{"formula": "TiBi2 (001) surface", "sg": "Fddd", "case": "terminated by Bi over 2 Ti", "xc": "r²SCAN", "workfunction [eV]": 4.32}
{"formula": "Mg4RhIrGe2 (10-10) surface", "sg": "P-6m2", "case": "terminated by Mg2Rh over Mg2Ir", "xc": "r²SCAN", "workfunction [eV]": 3.60}
{"formula": "FeNi7 (100) surface", "sg": "Fm-3m", "case": "terminated by 4 Ni over FeNi3", "xc": "r²SCAN", "workfunction [eV]": 4.83}
{"formula": "La2Pt3Ge (010) surface", "sg": "Pmm2", "case": "terminated by LaPt2 over LaPtGe", "xc": "r²SCAN", "workfunction [eV]": 3.38}
{"formula": "BiAlIrO6 (10-12) surface", "sg": "P-31c", "case": "terminated by 2 O over 2 O and AlIr", "xc": "r²SCAN", "workfunction [eV]": 6.23}
{"formula": "Ti3AlN (010) surface", "sg": "Cmcm", "case": "terminated by half a layer of Al over 2 Ti", "xc": "r²SCAN", "workfunction [eV]": 4.01}
{"formula": "Ga4NbO8 (20-1) surface", "sg": "C2/m", "case": "terminated by O over Ga", "xc": "r²SCAN", "workfunction [eV]": 5.35}
{"formula": "C15 LuFe2", "sg": "Fd-3m", "case": "(100) surface, ending in half a plane of Fe over Lu", "xc": "r²SCAN", "workfunction [eV]": 3.44}